Sb₄SiTe₇ [P-3m1] was studied in HSE06 (remark: doubtful: it includes the strain energy of another functional's geometry), where its formation energy equals -0.06 eV per atom.